| Crystal | Space group | Method | Remark | ΔE_f [eV atom⁻¹] |
|---|---|---|---|---|
| AuLi2NaI4 | I-42m | mBEEF | - | -1.11 |
| Mo6B3C | Amm2 | vdW-DF | - | -0.17 |
| LaAs2P | Pm | MS2 | doubtful: it includes the strain energy of another functional's geometry | -0.84 |
| Mo2Nb3 | I4/mmm | vdW-DF3-opt1 | - | -0.11 |
| AgNi2Y3 | P4/mmm | SCAN | doubtful: it includes the strain energy of another functional's geometry | -0.39 |
| ZnRhPtSc | I-4m2 | WC | doubtful: it includes the strain energy of another functional's geometry | -0.88 |
| PdPtZr2 | Cmmm | TM | doubtful: it includes the strain energy of another functional's geometry | -0.71 |
| Lu2S2Te | Immm | DFT-PBEsol | - | -1.80 |